fluorinated m-HfO2(001) with 7.6 bridging F/nm², surface Hf atom (bonded to 4 O and 2 F, and to C of the adsorbate; 1.1 Å below the adsorbate-free surface's top heavy atom) beside intact adsorbed SiMe3(NHSiMe3), at a coverage of 0.95/nm² by r²SCAN on r²SCAN+rVV10 geometries (remark: one of several forms of this termination; the surface is metastable, as it has a lower form) => initial-state Bader charge of Hf (no core hole) 2.64 e